compound  symmetry  method  remark  enthalpy of mixing ΔH_mix with respect to pure Im-3m tantalum and Im-3m titanium [meV/atom]
TaTi3  Fm-3m  DFT (PBEsol)  doubtful: it includes the strain energy of another functional's geometry  12.61